## triclinic C12H8O3 (P-1, no. 2)
r2SCAN+rVV10 shifted to the HSE06 gap results
refractive index n at 24° from [010] (λ = 589 nm): 1.53
refractive index at 589 nm for light polarized at 28° to a: 2.03
589 nm refractive index for polarization 48° off the c-axis: 2.28

## hexagonal Ti4AuZnN2 (P-6m2, no. 187)
DFT-r2SCAN results
ħω_p: 2.69 eV
Fermi-surface rms average of vF: 3.15 ×10⁵ m/s
electrical resistivity times electron MFP: 22.3 ×10⁻¹⁶ Ω m²
plasma frequency along the direction where it is lowest: 1.79 eV
ωp,max: 3.05 eV
resistivity × MFP along the best axis: 17.3 ×10⁻¹⁶ Ω m²

## triclinic C14H26Cu2N4O10 (P-1, no. 2)
r2SCAN+rVV10 results
electron m* at 17° relative to the c axis: 5.0 m_e
electron m* at 14° relative to the a axis: 11 m_e

## tetragonal Y2MgInN (P4/mmm, no. 123)
DFT-r2SCAN results
solar absorptivity of the opaque material: 55 %
luminous transmittance of a 10 nm thick film: 29 %
width of the photon-energy range with hyperbolic dispersion: 0.00 eV
average interband contribution to Im(ε) in the 800–2500 nm range: 19